Simulation summary

At the HSE06 level, VSbO$_5$ (C2/c) shows a calculated bandgap of 3.50 eV. According to HSE06, copper aluminium ditelluride (P$\bar{4}$m2) has a calculated bandgap of 1.64 eV. In the lab, CuAlTe2 (chalcopyrite, I-42d) shows a band gap of 2.06 eV (300 K). According to r2SCAN+rVV10, La$_3$Ac$_2$Ni$_6$Si$_6$ (I4/mmm) (no spin) has a calculated bandgap of 0.00 eV. At the r2SCAN+rVV10 level, Cs$_2$MgBr$_4$ (I4/mmm) shows a calculated bandgap of 4.51 eV. According to HSE06, tetragonal bismuth(III) oxychloride has a calculated bandgap of 3.56 eV. In experiments on it, the band gap is 3.2 eV (tetragonal). At the HSE06 level, Y3Ni2PdBi3 (Pmm2) shows a calculated bandgap of 0.00 eV. According to HSE06, ScCuSn (P63mc) has a calculated bandgap of 0.00 eV. At the HSE06 level, Ca$_2$CeO$_4$ (Pbam) shows a calculated bandgap of 4.13 eV. According to HSE06, wurtzite cuprous hydride has a calculated bandgap of 1.49 eV. According to HSE06, Ag$_3$RhBr$_6$ (P2$_1$/c) has a calculated bandgap of 2.11 eV. At the HSE06 level, PbHfSe$_3$ (Pnma) shows a calculated bandgap of 1.57 eV. At the HSE06+D3 level, orthorhombic RbLi2Bi (Pmmn) shows a calculated bandgap of 0.98 eV. According to HSE06, RbGaTe2 (I4/mcm) has a calculated bandgap of 1.62 eV. At the r2SCAN+rVV10 level, BaThS$_3$ (Pnma) shows a calculated bandgap of 3.08 eV. According to PBE, Pt$_2$Al (Fm$\bar{3}$m) has a calculated bandgap of 0.00 eV. At the r²SCAN level, Pd$_9$Tl$_2$Pb (P4/mmm) shows a calculated bandgap of 0.00 eV. According to PBE, O3-NaTiO$_2$ has a calculated bandgap of 0.00 eV. According to r²SCAN, NiHg (Pm-3m) has a calculated bandgap of 0.00 eV. At the r²SCAN level, NaLi$_3$SiO$_4$ (P1) shows a calculated bandgap of 4.20 eV. At the r2SCAN+rVV10 level, YPI (C2/m) shows a calculated bandgap of 0.00 eV. According to r²SCAN, Y$_2$GaSbO$_7$ (Imma) has a calculated bandgap of 3.39 eV. At the PBE level, BaTi$_3$S$_6$ (P$\bar{3}$1m) shows a calculated bandgap of 0.00 eV. At the r2SCAN+D4 level, LaBi$_2$O$_4$I (P4/mmm) shows a calculated bandgap of 1.66 eV. At the HSE06 level, barium metatitanate (Cmcm) shows a calculated bandgap of 2.98 eV. In experiments on BaTiO3 (P4mm), the band gap is 3.3 eV (n-type).